Simulation summary

| Crystal | Space group | Case | Theory | Remark | Result |
|---|---|---|---|---|---|
| monoclinic zirconium(IV) oxide | - | Zr-site Ga, energetically preferred configuration in each charge state | DFT-HSE06 | not checked against measurements | lowest principal value of the elastic dipole (positive if it expands the crystal) (charge -1, Fermi level at the valence band top) -9.3 eV; middle principal value of the elastic dipole (positive if it expands the crystal) (charge -1, Fermi level at the valence band top) -3.2 eV; highest principal value of the elastic dipole (positive if it expands the crystal) (charge -1, Fermi level at the valence band top) 1.1 eV |
| o-hafnium(IV) oxide | Pca21 | C at an interstitial site, lowest-energy structure on the migration pathway | DFT-r2SCAN | a rival form or path lies close; not checked against measurements | lowest principal value of the elastic dipole (positive if it expands the crystal) (charge -2, Fermi level at the valence band top) 2.6 eV; middle principal value of the elastic dipole (positive if it expands the crystal) (charge -2, Fermi level at the valence band top) 13.0 eV; highest principal value of the elastic dipole (positive if it expands the crystal) (charge -2, Fermi level at the valence band top) 25.6 eV |